Simulation summary

DFT (PBE) gives trigonal CdHgZnTe$_3$ (P3m1, #156) a volume per atom of 34.2 Å³ per atom.